HSE06 run on AgBr2Li4N in R-3m finished: theoretical band gap = 1.55 eV
PBEsol run on Ca2H2Se in P-3m1 finished: enthalpy of formation = -1.15 eV per atom
BEEF-vdW run on KLaS2 (potassium lanthanum sulfide) in P6_3/mmc finished: elastic modulus C13 = 19.15 GPa, elastic modulus C33 = 58.76 GPa, elastic modulus C44 = 17.11 GPa, Voigt-Reuss-Hill Poisson ratio ν_VRH = 0.258, aggregate compressional wave velocity V_P = 4.418 km s⁻¹, polycrystalline shear wave velocity = 2.522 km s⁻¹
rVV10 run on PtS3SeSn in Pm finished: cell volume per atom = 22.1 A^3/atom
PET-OMat-S (machine-learned potential) run on NbPdS2 in R-3m finished: cell volume per atom = 18.1 A^3/atom
PBEsol run on ordered In0.2Sc0.2Al0.6N in R3m, +2.4% uniaxial strain along [0001] finished: strain energy per atom = 6.820 meV per atom, uniaxial stress (tension positive) = 7.518 GPa
PBEsol run on Sr2Ag3 in Immm finished: crystal density = 6.314 g/cm3, average nearest-neighbor distance ⟨d_NN⟩ = 2.980 angstrom, cell length a = 4.831 angstrom, lattice parameter b = 5.724 angstrom, c-axis length = 9.488 angstrom, mean distance between the Ag site and its first-shell neighbors = 3.075 angstrom
r²SCAN+SOC run on AgPdPtSi in P4mm finished: electronic density of states near the Fermi level (within about 0.2 eV) = 0.263 states/eV per atom, mean Fermi speed = 7.552 10⁵ m/s
PBEsol run on InAl2B2N5 in Imm2 (remark: without LO-TO splitting) finished: maximum zone-center phonon frequency (no LO-TO splitting) = 933 cm-1
HSE03 run on Au4BaPt2 in I4/mmm finished: electronic density of states near the Fermi level (within about 0.2 eV) = 0.341 states/eV per atom
HSE06 run on AuCaCuLa in F-43m finished: electronic density of states near the Fermi level (within about 0.2 eV) = 0.549 states/eV per atom, mean Fermi speed = 5.883 10⁵ m/s
r2SCAN run on As2EuMg2 in P-3m1 finished: enthalpy of formation = -1.17 eV per atom
r²SCAN+D3(BJ) run on AgC4N4Ni in Cmcm finished: cell length a = 10.17 angstrom, lattice parameter b = 10.24 angstrom, crystal density = 2.810 g/cm3, average nearest-neighbor distance ⟨d_NN⟩ = 1.319 angstrom
BEEF-vdW run on Ag2Ca in Imma, +3% biaxial strain in the (010) plane, other dimensions held finished: electronic density of states near the Fermi level (within about 0.2 eV) = 0.389 states/eV per atom, strain energy per atom = 14.66 meV per atom, avg. in-plane stress (+ = tension) = 3.021 GPa
TPSS run on RuTaTiW in P4mm finished: electronic density of states near the Fermi level (within about 0.2 eV) = 0.604 states/eV per atom, mean Fermi speed = 4.472 10⁵ m/s
MACE-MPA-0 (machine-learned potential) run on BSc2 in P-3m1 (remark: doubtful: it includes the strain energy of another functional's geometry) finished: enthalpy of formation = -0.06 eV per atom